Calculations on ZnMoCl6 (R-3, no. 148) with N12 yield a calculated band gap of 0.00 eV.
With HSE06, we obtain for Ta2NbMo6 (C2/m) a calculated band gap of 0.00 eV.
Calculations on Mg3TiRh4 (P4/mmm, no. 123) (uniaxially strained by +1.2% along [001]) with PBEsol yield a calculated band gap of 0.00 eV.
With vdW-DF3-opt1, we obtain for Au4CuBi4 (I-42m, no. 121) (under 2 GPa pressure) a calculated band gap of 0.00 eV.
With HSE06, we obtain for YLuCd2P2O2 (P2/m, no. 10) a calculated band gap of 1.41 eV.
With HSE06, we obtain for Sn2Si5C (I-4, no. 82) a calculated band gap of 0.89 eV.
Calculations on C30H15IN9 (P1, no. 1) (under 3 GPa pressure) with HSE06+D3(BJ) (remark: doubtful: a missing or small moment may come from starting with too little spin, or none) yield a calculated band gap of 0.00 eV.
Calculations on Al3Mo2Cu (P4/mmm, no. 123) ((001) biaxial strain, ε = +1%) with r2SCAN+D3(BJ)-ATM yield a calculated band gap of 0.00 eV.
Calculations on Ta2Mo3C2N3 (P3m1, no. 156) with vdW-DF3-opt2 yield a calculated band gap of 0.00 eV.
With HSE06, we obtain for Pb2Sn2MgS5 (R3m) (at 8 GPa) a calculated band gap of 0.00 eV.
With HSE06, we obtain for Na2AuGaF6 (C2/m, no. 12) ((100) biaxial strain, ε = +0.5%) a calculated band gap of 4.52 eV.
Calculations on Ga6N4PAs (P3m1, no. 156) with LDA yield a calculated band gap of 0.00 eV.
With LDA, we obtain for ScRhGaAl4 (P4/mmm) a calculated band gap of 0.00 eV.
Calculations on Pd5CuCd4 (P4/mmm, no. 123) (+4.5% strain along [110], no Poisson relaxation) with PBEsol yield a calculated band gap of 0.00 eV.
Calculations on CdZnS2 (P4/mmm, no. 123) with LDA yield a calculated band gap of 0.00 eV.
Calculations on coesite (SiO2) ((100) biaxial strain, ε = -1%) with evGW0@r2SCAN yield a calculated band gap of 9.28 eV. In the lab, unstrained SiO2 (phase not stated) shows a band gap of 9.0 eV (indirect).